First-principles data

We ran r2SCAN+rVV10 on tetragonal ZrO2 (P42/nmc) with anion-sublattice substitution of 3.12% N and 3.12% F (Zr32O60N2F2 supercell, cell shape and volume relaxed to zero stress) (remark: this method missed its lab check) and found that its energy relative to the polar Pca21 phase is 32.9 meV per formula unit.
We ran r2SCAN+rVV10 on GaN(10-10), with one NH2 on each top Ga and one H on each top N, after adsorbing 1.0 HCl per nm² (0.99 nm² cell) and found that its mean Bader charge (added Cl held by hydrogen bonds alone) is -0.78 e.
We ran PBEsol ΔSCF on r2SCAN geometries on B on Ge's site next to Bi on Ge's site in diamond-cubic Ge (Fd-3m) (at the measured lattice, charge 0, atom: Bi with 1 B at 2.41 Å and 3 Ge at 2.70 Å, part of the defect) (remark: such values missed their lab check, which had only other elements; one k-point can split like atoms by about 0.3 eV; the frozen core may make Bi's shifts too large) and found that its core-level Bi 4f binding-energy shift (relative to Bi on Ge's site at charge +1) is -0.21 eV.
We ran r2SCAN on r2SCAN+rVV10 geometries on an O atom (bonded to Mo, and to Zn of the surface) of intact adsorbed MoO2Cl2 on clean wurtzite ZnO(10-10) (at a coverage of 0.75/nm²) (remark: partly dissociated, with a bond stretched by over 18%; at best metastable, as a reacted form is lower; less sure, as electrons probably drifted into a level that the hole pulls down) and found that its Bader charge of O (with the core hole, counting its charge) is -0.63 e and its adsorbate's gain of Bader electrons with the core hole (which overstates the charge transfer) is 0.35.
When nitrogen substituting for oxygen near the interface of amorphous Al2O3 on amorphous InGaZnO4 (within non-crystalline InGaZnO4, 6.5 Å from interface no. 1) is calculated with TASK (remark: one site in one model; includes a wider rearrangement of the stack; an unsure charge correction; its depth differs with its charge; the same calculation in HSE06 missed its lab check), the transition level above valence band of amorphous InGaZnO4 (+5/+3) is 1.07 eV and the transition level above valence band of amorphous InGaZnO4 (+5/+2) is 1.24 eV.
When the band of the bend of NH bonded to three Ti (mixed with the symmetric Ti-N stretch of NH bonded to three Ti; Ti-N stretch of NH bonded to three Ti; the 2nd highest in wavenumber of 3 such; 10 modes per cell) on TiN(111) capped by a complete NH layer at the positions of the next N layer (cell area 0.9 nm²) is calculated with GGA-PBEsol (remark: not checked against measurements; an idealized termination; less sure, as it couples to atoms that were held), the infrared intensity (per cell, field normal to the surface) is 0.0 km/mol.
When a Zn atom (bonded to 4 O and 1 H; to 4 O without the defect; 1.73 Å from the defect) at an O vacancy holding one H (charge -1; as H on metal; the missing O was bonded to 2 In and 2 Zn; nearest metals In at 1.6 Å, In at 2.0 Å, Zn at 2.1 Å, Zn at 3.2 Å and Zn at 3.5 Å) in amorphous In-Ga-Zn oxide (In:Ga:Zn = 5:1:3) is calculated with LAK on r2SCAN geometries (remark: such values missed their lab check; a learned potential made the glass; metals trap two of the electrons, and in HSE06 such forms are almost never as stable as charge +1), the quadrupole coupling C_Q of ⁶⁷Zn is 22.0 MHz.
When gaseous CoCp(NCMe) (name: (acetonitrile)(cyclopentadienyl)cobalt) is calculated with G0W0@ωB97X-D3(BJ)//ωB97X-D3(BJ) (remark: not checked against measurements; a ground state's spin is unsure), the binding energy of occupied level 19 (counted from the highest, with levels of like energy grouped) is 13.5 eV, the binding energy of occupied level 20 (counted from the highest, with levels of like energy grouped) is 13.8 eV, the binding energy of occupied level 21 (counted from the highest, with levels of like energy grouped) is 13.9 eV, the binding energy of occupied level 22 (counted from the highest, with levels of like energy grouped) is 15.9 eV, the binding energy of occupied level 23 (counted from the highest, with levels of like energy grouped) is 16.0 eV and the binding energy of occupied level 24 (counted from the highest, with levels of like energy grouped) is 17.2 eV.